Computed values

| compound | symmetry | system | theory | remark | result |
|---|---|---|---|---|---|
| Al2O3 on (0001) Al0.25Ga0.75N | - | Al atom (bonded to 4 O at 1.77 to 1.90 Å and 1 F at 1.96 Å; bonded to the added F; 1.8 Å into the amorphous Al2O3 from the interface at the Ga face (0001) of Al0.25Ga0.75N) at a Ga dangling bond (backed by three N) with added F (charge 0; 0.2 Å into the Al0.25Ga0.75N from the interface at the Ga face (0001) of Al0.25Ga0.75N) in a stack | r2SCAN ΔSCF on HSE06 geometries | atoms' shifts narrowly missed their lab check; one small model of the interface; the glass has partly ordered; the frozen core made Al's shifts 12% off in test molecules | core-level Al 2p binding-energy shift (relative to the same atom without the defect) 0.04 eV |
| non-crystalline Ga-Zn oxide of metal composition Ga:Zn = 1:2 | - | O atom (neighbours Ga at 1.94 Å (which has 4 O), Zn at 1.99 Å (4 O), Zn at 2.04 Å (3 O), Ga at 2.10 Å (5 O); 2.61 Å from the defect) at interstitial H (charge -1; as H on metal; nearest metals Zn at 1.6 Å, Zn at 1.7 Å, Ga at 2.5 Å, Zn at 2.9 Å and Zn at 2.9 Å) | LAK on r2SCAN geometries | such values missed their lab check; a learned potential made the glass; usually not the lowest form at this charge; includes a lasting rearrangement of the glass | quadrupole coupling C_Q of ¹⁷O -2.29 MHz; field-gradient asymmetry η 0.31 |
| GaN | - | Ca_{Ga}–Al_{Ga} complex, charge +1, spin 1, about C1 symmetry, nucleus: Ga with 4 N at 1.93 to 1.96 Å, 1.96 Å from the atom with the most spin | PBEsol on HSE06 geometries | - | quadrupole coupling eQVzz/h of ⁶⁹Ga 13.8 MHz; net spin on the atom (in its Voronoi cell) -0.002 electrons |
| initially bare amorphous HfO2, after adsorbing 5.0 HBr per nm² | - | removal of one surface atom as H2O(g), 1.20 nm² cell | rev-vdW-DF2//r2SCAN+rVV10 | not checked against measurements; a rebuilt layer, which a real surface needn't reach; an upper bound; one patch of a glass that a learned potential made | removal energy (at the easiest site found, with any ligands taken from the surface) 1.36 eV |
| the reaction MoH2Cp2* → MoH2(Cp)* + (Cp)* on Si-terminated tetragonal MoSi2(112) precovered with 7.3 H per nm² | - | 1.65 nm² cell | RPBE//rev-vdW-DF2 | the surface itself rearranges; the layer rearranges into a higher form than its reference, and a lower one may exist; DFT didn't follow the whole path; the clean surface's value is doubtful | energy of the transition state less that on the clean surface, both relative to the gas 1.62 eV |
| TiAlN2 | I41/amd, no. 141 | Cl_{i}, Cl kicks out one N and occupies its site, Cl2 partial pressure of 1 bar, neglecting compound formation | r2SCAN+rVV10 on rescaled r2SCAN geometries | not checked against measurements; the small cell strains the interstitial, raising its energy | log10 of the solubility in Cl atoms per host atom (100 °C) -105.4; log10 of the solubility in Cl atoms per host atom (400 °C) -60.5; log10 of the solubility in Cl atoms per host atom (800 °C) -39.6 |
| a-Al2O3-coated a-InGa3Zn2O8 | - | added S atom (bonded to 1 O at 1.67 Å, 1 Al at 2.32 Å, 1 Zn at 2.55 Å and 1 In at 2.64 Å; 1.4 Å into the amorphous InGa3Zn2O8 from the interface) at an O vacancy with added S (charge +2; 1.4 Å into the amorphous InGa3Zn2O8 from the interface) in a stack | HSE06 ΔSCF | atoms' shifts narrowly missed their lab check; one small model of the interface; includes a wider rearrangement of the stack; an unsure alignment; atoms move off their sites | core-level S 2p3/2 binding energy (from the valence band maximum of amorphous InGa3Zn2O8, calibrated to one measured line) 161.53 eV |
| AlN | - | N_{i}–S_{N} complex, charge 0, Cs symmetry, local vibrational mode: the 2nd highest of 2 | r2SCAN meta-GGA | may lie within the host's longitudinal optical band | harmonic wavenumber 941 cm-1; harmonic wavenumber (72-site cell, one k-point) 929 cm-1; harmonic wavenumber (¹⁵N in place of ¹⁴N at the defect's N) 921 cm-1 |